- [Zr(OH)4(H2O)2](aq) + C2H4O2(aq) = [Zr(C2H3O2)(OH)3(H2O)2](aq) + H2O, ligand, in any protonation state: acetate: ωB97M-V/SMD//B3LYP-D4 with 12 explicit outer waters (remark: not checked against measurements, and ωB97M-V/SMD's mean absolute error on binding constants is 1.8 log units) log10 of the equilibrium constant at 25 °C 4.7, standard Gibbs energy of reaction at 25 °C -26.8 kJ/mol
- conversion of [HfF4(OH)2]²⁻ and HF to [HfF5(OH)]²⁻ and H2O in the aqueous phase: LC-ωPBE-D3(BJ)/SMD//B3LYP-D4 with no outer waters (remark: not checked against measurements, and ωB97M-V/SMD's mean absolute error on binding constants is 8.1 log units) log10 of the equilibrium constant at 25 °C 12.1
- the aqueous equilibrium [HfF(OH)5]²⁻ + HF ⇌ [HfF2(OH)4]²⁻ + H2O: ωB97M-V/SMD//B3LYP-D4 with 12 explicit outer waters (remark: not checked against measurements, and ωB97M-V/SMD's mean absolute error on binding constants is 1.8 log units) log10 of the equilibrium constant at 25 °C 7.9, standard Gibbs energy of reaction at 25 °C -44.8 kJ/mol
- formation of [HfF2(H2O)6]²⁺ from [HfF(OH)(H2O)5]²⁺ and HF in water: ωB97M-V/SMD//B3LYP-D4 with 12 explicit outer waters plus a DLPNO-CCSD(T) correction found without them (remark: not checked against measurements, and ωB97M-V/SMD's mean absolute error on binding constants is 1.8 log units) log10 of the equilibrium constant at 25 °C 3.7